Simulation summary

Formula  Space group  Theory  Remark  Result
Gd<sub>3</sub>BiO<sub>3</sub> (100) on cubic lead titanate (100)  -  r²SCAN+rVV10  -  work of separation W<sub>sep</sub> 1.72 J/m²; shortest interfacial contact distance 1.89 Å; interface dipole (ID) -0.533 eV
P212121 ZnO2H2(001) on P42/mnm TiO2(100)  -  r²SCAN+rVV10 with HSE06 band edges  -  hole barrier from ZnO<sub>2</sub>H<sub>2</sub> into TiO<sub>2</sub> -0.515 eV; electron barrier from TiO<sub>2</sub> into ZnO<sub>2</sub>H<sub>2</sub> 1.03 eV
ZnAlAsSe  R3m, No. 160  DFT-r2SCAN  -  volume 22.8 Å3/atom
ML gallium(II) sulfide/molybdenum (110)  -  r²SCAN+rVV10  -  unrelaxed W<sub>sep</sub> 1.35 J/m²; interlayer spacing at the contact 2.29 Å; contact work function 4.70 eV; ΔE<sub>vac</sub> on adding the sheet -0.305 eV
Ba<sub>3</sub>SnO (110) on a Ca<sub>3</sub>GeO (121) substrate  -  r²SCAN+rVV10 with HSE06 band edges  this method failed a lab check: a barrier's change between two metals on one substrate  Schottky barrier height for electrons 0.622 eV; Schottky barrier height for holes -0.0128 eV
Cmcm ZrSi(010) on Fddd TiSi2(111)  -  r²SCAN+rVV10  -  work of separation W<sub>sep</sub> 2.27 J/m²; shortest interfacial contact distance 2.29 Å; ΔΦ (ZrSi relative to TiSi<sub>2</sub>) -0.0405 eV
Fm-3m TmN(100) on Pm-3m SrTiO3(100)  -  r²SCAN+rVV10 with HSE06 band edges  4f levels left out  hole barrier from TmN into SrTiO<sub>3</sub> 1.45 eV; electron barrier from SrTiO<sub>3</sub> into TmN -0.947 eV
film of hafnium disilicide on germanium (100)  -  r²SCAN with HSE06 band edges  -  Schottky barrier height for electrons 0.460 eV; Schottky barrier height for holes 0.192 eV